MgMnPd6 (space group #107) by DFT-PBEsol => average phonon-limited current spin polarization 24 %, max. current spin polarization P_max over all directions (e–ph scattering only) 29 %, magnitude of the average transport spin polarization (electron–phonon scattering only) 24 %, lowest principal resistivity ρ_min at room temperature (phonon scattering only) 16.45 μΩ-cm
MnFe2Co3 (space group #123) by DFT-PBEsol => average phonon-limited current spin polarization 78 %, max. current spin polarization P_max over all directions (e–ph scattering only) 84 %, magnitude of the average transport spin polarization (electron–phonon scattering only) 78 %, lowest principal resistivity ρ_min at room temperature (phonon scattering only) 6.52 μΩ-cm